DFT results

ZnInGaO4 in Cmcm, Al on Zn's site
functional: r2SCAN with HSE06 band edges
(0/+) CTL above the VBM: 2.72 eV
donor ionization energy (0/+): 0.02 eV